Simulation summary

| Compound | Symmetry | Case | Method | Remark | Result |
|---|---|---|---|---|---|
| Mn₄FeNi₅ | C2/m | - | HSEsol | - | density of states within about 0.2 eV of the Fermi energy 0.179 states/eV per atom; degree of spin polarisation around E_F 35.43 %; highest spin moment of any atom 3.989 μ_B |
| Mg₄La₂AuAg | Amm2 | (110)-oriented surface, 6.0 Å film | r²SCAN | doubtful | density of states within about 0.2 eV of the Fermi energy 0.781 states/eV per atom |
| NiSi | - | (001) film, about 8 Å thick | vdW-DF-cx | - | density of states within about 0.2 eV of the Fermi energy 0.455 states/eV per atom |
| LiNi₂Si | - | (110)-oriented film, about 10 Å thick | GGA-PBEsol | - | density of states within about 0.2 eV of the Fermi energy 0.547 states/eV per atom |
| ScRhAu2 | I-4m2 | (100) surface, 6.1 Å film | GGA-PBEsol | - | density of states within about 0.2 eV of the Fermi energy 0.578 states/eV per atom |
| PtCoGe | P3m1 | (112̄0)-oriented surface, 6.1 Å film | r²SCAN | - | density of states within about 0.2 eV of the Fermi energy 0.583 states/eV per atom; degree of spin polarisation around E_F -34.15 %; highest spin moment of any atom 1.961 μ_B |
| Ta4CS5 | C2/m | (100) surface, 14.6 Å film | MS1 | - | density of states within about 0.2 eV of the Fermi energy 0.239 states/eV per atom |
| LaRhGeO | P4/nmm | - | GGA-PBEsol | - | density of states within about 0.2 eV of the Fermi energy 0.274 states/eV per atom |